Within DD-PBE0 on HSE06 geometries, a pair made of Ca on the Hf site and Ta on the Hf site (Ca_Hf–Ta_Hf) in m-hafnium oxide (charge -2, spin 1/2, about C1 symmetry, nucleus: Ta with 7 O at 1.96 to 2.26 Å, part of the defect and with the most spin) is found to have a net spin within the atom's Voronoi cell of 0.658 electrons.

A pair made of Cl on the C site and vanadium on the Si site in 4H-silicon carbide [P6_3mc] (4H polytype, charge +3, spin 1/2, on the quasi-cubic site of C and the quasi-cubic site of Si, about Cs symmetry, nucleus: C with 3 Si at 1.86 to 1.87 Å and 1 V at 1.95 Å, 1.95 Å from the atom with the most spin, mean of 2 alike) was studied in r2SCAN on HSE06 geometries, where its net spin within the atom's Voronoi cell equals 0.016 electrons.

A pair made of Ti on the Hf site and H in an interstitial position (Ti_Hf–H_i) in ordered Hf0.5Zr0.5O2 [Pc] (polar orthorhombic phase, Hf and Zr in alternate (001) planes, charge -3, spin 1, about C1 symmetry, nucleus: Zr with 7 O at 2.07 to 2.34 Å, 3.4 Å from the atom with the most spin) was studied in HSE06, where its net spin within the atom's Voronoi cell equals 0.015 electrons, its s-projected spin magnetization within the atom's PAW sphere equals 0.002 electrons and its d-orbital spin population in the atom's PAW sphere equals 0.011 electrons.

Within r2SCAN on HSE06 geometries, a substitutional Cl atom (Cl_Si) in silicon (charge 0, spin 1/2, about C1 symmetry, nucleus: Si with 4 Si at 2.35 to 2.36 Å, 6.82 Å from the atom with the most spin) (remark: may be spin-contaminated) is found to have a net spin within the atom's Voronoi cell of 0.031 electrons.